Simulation summary

Compound & System & Functional & Remark & NQCC C_Q for ¹⁷O [MHz] & Electric field gradient asymmetry parameter \\
\hline
a-InGaZnO₄ at a low density of 5.53 g/cm³ & O atom (bonded to 1 Ga and 2 Zn; 2.83 Å from the defect) at an O vacancy holding one H (charge +1; as H on metal; the missing O was bonded to 2 In and 1 Ga; nearest metals Ga at 2.0 Å, In at 2.1 Å, In at 2.7 Å, Ga at 3.0 Å and Zn at 3.3 Å) & r²SCAN & such values missed their lab check; a learned potential made the glass & 5.05 & 0.32 \\